Calculated properties

Task: estimate the DD-PBE0 result for Mg substituting for Zr (8-fold site) in Zr3GeO8 (I-42m) (1 in 6).
Answer: calculated widest gap in the density of states around EF 4.597 eV, calculated E_LUMO − E_HOMO 0.000 eV, net spin magnetization integrated over the cell 2 μ_B and maximum local spin moment 0.230 μ_B

Task: estimate the HSE06 result for ordered AgIn0.5Ga0.5O2 (P-3m1).
Answer: calculated widest gap in the density of states around EF 1.781 eV and calculated E_LUMO − E_HOMO 1.781 eV